{"formula": "α-ThSi2-type SrSi2", "xc": "GGA-PBEsol", "DOS within ~0.2 eV of EF [states/eV per atom]": 0.293}
{"formula": "monoclinic Al3GaSb2As2", "sg": "Pm, No. 6", "xc": "PET-MAD-S 1.6 (machine-learned potential)", "ΔHf [eV/atom]": -0.38}
{"formula": "Nb8FeCoSi2", "sg": "P422", "xc": "GGA-PBE", "volume per atom [Å³ per atom]": 16.1}
{"formula": "tetragonal NbTaNa2O6", "sg": "P4/m, No. 83", "xc": "optB88-vdW", "calculated energy gap [eV]": 1.99}
{"formula": "hexagonal HgS", "sg": "P6_3mc, No. 186", "case": "aluminum dopant on a mercury site (Al_Hg) (site 2 of 3), sublattice concentration 1/18", "xc": "PET-OMAD-S (machine-learned potential)", "energy of substitution [eV]": -2.03}
{"formula": "hexagonal NbSe2", "sg": "P6_3/mmc, No. 194", "case": "nanosheet, 5-layer stack", "xc": "LDA (VWN)", "DOS within ~0.2 eV of EF [states/eV per atom]": 0.879}
{"formula": "SiSSe", "sg": "P3m1", "case": "sheet, 1 layer", "xc": "r²SCAN+rVV10", "remark": "doubtful", "valence band maximum below the vacuum level [eV]": 6.25}
{"formula": "tetragonal AlGa3In4N8", "sg": "P-4, No. 81", "case": "neutral gallium vacancy (V_Ga) (site 2 of 2), periodic cell with 32 atoms", "xc": "GGA-PBEsol", "cell spin magnetic moment [Bohr magnetons]": 0.998, "maximum atom-resolved spin moment [Bohr magnetons]": 0.187}
{"formula": "(110)-oriented B1 MgO surface", "case": "thickness t = 16.4 Å", "experimental value": "MgO (Fm-3m): surface energy = 1.2 J/m² (single crystal, solid-vapour)", "xc": "MACE-MPA-0 (machine-learned potential)", "surface energy [J/m2]": 1.97}
{"formula": "monoclinic SnGeSSe", "sg": "Pm, No. 6", "case": "nanosheet, 2-layer stack", "xc": "rev-vdW-DF2", "remark": "doubtful", "valence band maximum below the vacuum level [eV]": 5.07}
{"formula": "Ta2O5", "sg": "Cmmm", "case": "neutral O interstitial, 28-atom cell, O-rich", "xc": "RPBE", "remark": "doubtful: it includes the strain energy of another functional's geometry", "E_form [eV]": 1.05}
{"formula": "Ta2CN", "sg": "Imm2", "case": "(100) surface, 4.5 Å film", "xc": "r²SCAN+SOC", "work function φ [eV]": 4.25}
{"formula": "zinc-blende InP", "case": "neutral indium vacancy (V_In), periodic cell with 32 atoms", "xc": "DFT-LDA", "remark": "doubtful: the moment doesn't fit the electron count, so bands are partly filled on this k-mesh", "cell spin magnetic moment [Bohr magnetons]": 1.871, "maximum atom-resolved spin moment [Bohr magnetons]": 0.307}
{"formula": "sylvite (KCl)", "case": "cesium dopant on a potassium site (Cs_K), sublattice concentration 1/16", "xc": "r²SCAN", "a-axis length [Å]": 6.345, "average distance from the dopant site to its 6 nearest neighbors [Å]": 3.321, "volume change per atom [%]": 2.653}
{"formula": "trigonal AlInSbAs", "sg": "P3m1, No. 156", "xc": "PET-MAD-S 1.6 (machine-learned potential)", "volume per atom [Å³ per atom]": 28.9}
{"formula": "(100)-oriented tetragonal GaIn2As3 surface", "sg": "I-4m2, No. 119", "case": "thickness t = 6.3 Å", "xc": "GGA-PBE", "electron affinity (EA) [eV]": 4.57}
{"formula": "(100)-oriented tetragonal MnYSi surface", "sg": "P4/nmm, No. 129", "case": "thickness t = 5.8 Å", "xc": "GGA-PBEsol", "DOS within ~0.2 eV of EF [states/eV per atom]": 0.924, "degree of spin polarisation around EF [%]": 15.26, "maximum atom-resolved spin moment [Bohr magnetons]": 2.232}
{"formula": "HfZrN2", "sg": "P4/mmm", "xc": "GGA-PBE", "a-axis length [Å]": 3.226, "c lattice constant [Å]": 4.571, "calculated density [g/cm³]": 10.39, "average nearest-neighbor distance ⟨dNN⟩ [Å]": 2.281, "minimum atomic pair distance r_min [Å]": 2.281}
{"formula": "(001)-oriented cubic Ag surface", "sg": "Fm-3m, No. 225", "case": "thickness t = 4.1 Å", "experimental value": "Ag (Fm-3m): mean surface energy = 1.14 J/m²", "xc": "CHGNet 0.3.0 (machine-learned potential)", "surface energy [J/m2]": 0.58}
{"formula": "(001)-oriented monoclinic MoFeSi2 surface", "sg": "P2_1, No. 4", "case": "thickness t = 4.7 Å", "xc": "r²SCAN", "DOS within ~0.2 eV of EF [states/eV per atom]": 0.769, "degree of spin polarisation around EF [%]": -23.86, "maximum atom-resolved spin moment [Bohr magnetons]": 2.270}
{"formula": "monoclinic AlGaScY2N5", "sg": "Cm, No. 8", "xc": "GGA-PBE", "electron effective mass [m_0]": 0.37}
{"formula": "trigonal GaSb", "sg": "P3m1, No. 156", "xc": "GGA-PBEsol", "a-axis length [Å]": 4.307, "c lattice constant [Å]": 7.097}
{"formula": "Pd6Pt2GeSi7", "sg": "Pm", "xc": "PET-MAD-S 1.6 (machine-learned potential)", "modulus of rigidity (Hill average) [GPa]": 68.87, "Young's modulus (Voigt–Reuss–Hill average) [GPa]": 179.7, "highest Γ-point phonon frequency of the simulation cell [cm^-1]": 386.5, "formation energy referenced to the Pm phases of Pt8GeSi7 and Pd8GeSi7 [meV/atom]": -15.97}
{"formula": "cubic Nb2PbSrO6", "sg": "Fm-3m, No. 225", "xc": "r²SCAN+rVV10", "remark": "doubtful: the cell and its end members may not have kept one structure", "formation energy referenced to the Pm-3m phases of PbNbO3 and SrNbO3 [meV/atom]": 0.475}